* Nb₂O₃ in R3̄: r2SCAN calculated band gap 0.25 eV
* Mo2SeTe3 in Cm, sheet, 1 layer: rSCAN calculated band gap 1.22 eV
* ZrTi4 in I4/m, (110) surface, 13.9 Å film: PBEsol calculated band gap 0.00 eV
* Ruddlesden-Popper Ba2SnO4 in I4/mmm, (100) surface, 4.2 Å film: HSE12 calculated band gap 3.97 eV
* Zr₃TaS₈ in R3̄m, two-dimensional structure, 3-layer-thick film: HSE06+D3(BJ) calculated band gap 0.00 eV
* Ca₂Ag₃AuSi₂S₈ in P2: HSE06 calculated band gap 2.03 eV
* TiTe in P6̄m2: LDA calculated band gap 0.00 eV
* Y₃ZnGa₃Ge₂ in P6̄2m, (101̄0) surface plane, 6.1 Å thick layer: PBEsol calculated band gap 0.00 eV
* TiAuZn₂, (110)-oriented film, film thickness ~9 Å: HSE06 calculated band gap 0.00 eV
* CoAg₃Ti₂Al₂ in C222: LDA calculated band gap 0.00 eV
* UV₂O₆ in P3̄1m, (112̄0) surface plane, 9.9 Å thick layer: HSE06 (remark: doubtful) calculated band gap 1.10 eV
* Hf₂CoGe₂ in P4/mbm: HSEsol calculated band gap 0.00 eV
* SrCaPd₂O₆ in Amm2: PBEsol+DMFT calculated band gap 1.77 eV
* ZrTe₂ in C2/m, (100) surface plane, 9.5 Å thick layer: HSE06 calculated band gap 0.00 eV
* ZrMoSi in Pnma, (100) surface plane, 6.9 Å thick layer: HISS calculated band gap 0.00 eV
* Cd₃ZnS₂Te₂ in P3m1, (112̄0) surface plane, 8.5 Å thick layer: N12-SX calculated band gap 2.48 eV
* Y3Ru2In in P4/mmm, (101) surface, 9.8 Å film: HSE06 calculated band gap 0.00 eV
* Sn₂Ge₆Se₆TeS in Imm2: B3LYP calculated band gap 1.03 eV
* LaCrS3 in Pnma, (010) surface, 5.7 Å film: HSE06 calculated band gap 1.34 eV
* AgHg₂AlS₄ in I4̄2m: vdW-DF3-opt1 calculated band gap 0.44 eV
* MnPdGa₂ in P4/mmm: HSE06 calculated band gap 0.00 eV
* UPO4Cl in Cmcm: r2SCAN calculated band gap 0.65 eV
* YSI in Pmmn, sheet, 2 layers: HISS calculated band gap 4.15 eV
* MoReS₃Te in Pm, two-dimensional structure, 5-layer-thick film: HSE06+D3(BJ) calculated band gap 0.00 eV
* ZrMnGe, (001)-oriented film, approximately 14 Å thick, indexed in the ordered unit cell, with Hf on the outermost Zr sites: HSE06 calculated band gap 0.00 eV
* Hf₂CuGe, (010)-oriented film, approximately 8 Å thick, indexed in the ordered unit cell, with Zn on the outermost Cu sites: HSE06 calculated band gap 0.00 eV
* CsTlTeSe₂ in C2/m, (010) surface plane, 8.1 Å thick layer: HISS calculated band gap 0.62 eV
* KLaCdF₆ in P6̄: RS-DDH calculated band gap 9.06 eV
* UCu₂As₂ in P3̄m1, (112̄0) surface plane, 6.0 Å thick layer: rVV10 calculated band gap 0.00 eV
* CuBiO₃, (001)-oriented film, approximately 13 Å thick, indexed in the ordered unit cell, with P on the outermost Bi sites: HSEsol+SOC calculated band gap 0.93 eV
* PtCu₂Al in I4̄m2, (100) surface plane, 7.5 Å thick layer: rev-vdW-DF2 calculated band gap 0.00 eV
* Pt₅Ni, (010)-oriented film, ≈12 Å thick, Pt → Cu substitution at the outermost Pt sites: vdW-DF2 calculated band gap 0.00 eV